Computed values

[r2SCAN+D3(BJ)] Al2TeSe (P3m1), Cd substituting for Al (site 2 of 4), 1 in 16 (remark: doubtful: the moment doesn't fit the electron count, so bands are partly filled on this k-mesh): total magnetization of the cell = 0.556 μB, maximum local spin moment = 0.028 μB
[LDA] zinc-blende indium arsenide, Mn-for-In substitution, Mn doping level: 25%: total magnetization of the cell = 4 μB, maximum local spin moment = 3.339 μB
[r²SCAN] CsRbK2Cl4 (P2/m, No. 10), neutral interstitial Cl, 32-atom simulation cell: total magnetization of the cell = 1 μB, maximum local spin moment = 0.482 μB
[PBEsol] SrCa2CuF8 (P-1, No. 2), neutral interstitial Cu, 36-atom simulation cell: total magnetization of the cell = 2 μB, maximum local spin moment = 0.468 μB
[LDA] titanium trisulfide (P21/m, No. 11), Ga-for-Ti substitution, 1/8 substitution (remark: doubtful): total magnetization of the cell = 0.306 μB, maximum local spin moment = 0.057 μB
[WC] NaCaCoH6 (F-43m, No. 216), neutral missing Na atom, 36-atom simulation cell: total magnetization of the cell = 1 μB, maximum local spin moment = 0.264 μB
[GAM] α-copper indium diselenide, Ni-for-Cu substitution, 1/8 substitution: total magnetization of the cell = 1.075 μB, maximum local spin moment = 0.747 μB
[optPBE-vdW] alpha-La2W2O9, Ta-for-W substitution (5-fold site), 1/4 substitution: total magnetization of the cell = 0.999 μB, maximum local spin moment = 0.402 μB
[vdW-DF2] RbLiPbCl6 (P312, No. 149), neutral interstitial Cl, 27-atom simulation cell: total magnetization of the cell = 1 μB, maximum local spin moment = 0.185 μB
[GAM] SrAlVO5 (C2/c, No. 15), neutral missing vanadium atom, 32-atom simulation cell: total magnetization of the cell = 0.999 μB, maximum local spin moment = 0.415 μB
[HSE06] CrPd14Ga (P4/mmm, No. 123), neutral missing Pd atom (site 2 of 5), 32-atom simulation cell (remark: doubtful): total magnetization of the cell = 1.444 μB
[r²SCAN] strontium molybdate (C2/c, No. 15), Au-for-Mo substitution, 1/4 substitution: total magnetization of the cell = 3 μB, maximum local spin moment = 0.619 μB
[r²SCAN] rhombohedral lanthanum aluminate, Ni-for-Al substitution, Ni doping level: 25%: total magnetization of the cell = 1 μB, maximum local spin moment = 0.986 μB
[PBEsol] ScZrRuIn (P4mm, No. 99), Hf-for-Sc substitution, 1/8 substitution (remark: doubtful): total magnetization of the cell = 0.240 μB, maximum local spin moment = 0.018 μB
[TASK] MgZn2WO6 (R3, No. 146), neutral interstitial H, 40-atom simulation cell (remark: doubtful: a missing or small moment may come from starting with too little spin, or none): total magnetization of the cell = 0.052 μB, maximum local spin moment = 0.055 μB
[r²SCAN] RbSr2O6I (R-3, No. 148), Te-for-I substitution, 1/4 substitution: total magnetization of the cell = 1 μB, maximum local spin moment = 0.156 μB
[r2SCAN+D3(BJ)] copper selenophosphate (I-42m, No. 121), Mo-for-P substitution, 1/5 substitution: total magnetization of the cell = 1 μB, maximum local spin moment = 0.856 μB
[r²SCAN] Ba2UNiO6 (Fm-3m, No. 225), neutral interstitial Li, 40-atom simulation cell: total magnetization of the cell = 9 μB, maximum local spin moment = 1.620 μB
[r²SCAN] wolframite-type nickel molybdate (P2/c, No. 13), Ta-for-Mo substitution, 1/4 substitution (remark: doubtful): total magnetization of the cell = 7.01 μB
[SOGGA] CdHgSSe (Cm), As substituting for S (site 1 of 4), 1 in 8 (remark: doubtful): total magnetization of the cell = 0.332 μB, maximum local spin moment = 0.067 μB
[HSE06] RbCrCl3 (C2/c, No. 15), Bi-for-Cr substitution (site 2 of 2), 1/8 substitution (remark: not the ground state; doubtful: two programs disagree under PBEsol): total magnetization of the cell = 29 μB
[r²SCAN] Na2FeGeS4 (I-4, No. 82), neutral missing Ge atom, 32-atom simulation cell: total magnetization of the cell = 20 μB, maximum local spin moment = 3.678 μB
[HSE06] Ti2AgAl3 (R-3m), neutral Al vacancy, 24-atom cell (remark: doubtful): total magnetization of the cell = 9.917 μB, maximum local spin moment = 1.098 μB
[WC] MgCdSe2 (P-4m2, No. 115), P-for-Se substitution, 1/16 substitution: total magnetization of the cell = 0.951 μB, maximum local spin moment = 0.352 μB
[PBEsol] Y2C3N6 (C2/m, No. 12), Mn-for-Y substitution, Mn doping level: 25%: total magnetization of the cell = 4 μB, maximum local spin moment = 3.464 μB
[PBEsol] Y2VPO8 (I-4m2, No. 119), Ge-for-P substitution, 1/4 substitution: total magnetization of the cell = 0.994 μB, maximum local spin moment = 0.115 μB
[HSE06] Cd2HgZnTe4 (R3m, No. 160), Bi-for-Te substitution (next to 1 Cd and 3 Hg), 1/16 substitution (remark: doubtful: a missing or small moment may come from starting with too little spin, or none): total magnetization of the cell = 0.000 μB, maximum local spin moment = 0.000 μB
[r2SCAN+D3(BJ)-ATM] NaLaHf2O6 (Imm2, No. 44), Nb-for-Hf substitution, 1/8 substitution: total magnetization of the cell = 1 μB, maximum local spin moment = 0.466 μB
[r²SCAN] CaMnOS (Cmc21, No. 36), neutral interstitial H, 32-atom simulation cell (remark: not the ground state): total magnetization of the cell = 39 μB, maximum local spin moment = 4.068 μB
[rVV10] Y2H2ClI3 (P3m1), neutral Y vacancy (site 1 of 2), 32-atom cell (remark: doubtful: the moment doesn't fit the electron count, so bands are partly filled on this k-mesh): total magnetization of the cell = 2.449 μB, maximum local spin moment = 0.223 μB
[GAM] Mg2Cd2SeTe3 (R3m), V substituting for Cd (next to 4 Te), 1 in 8: total magnetization of the cell = 2.928 μB, maximum local spin moment = 2.680 μB
[PBEsol] L10 iron platinum (P4/mmm, No. 123), Cd-for-Pt substitution, 1/16 substitution (remark: doubtful): total magnetization of the cell = 51.25 μB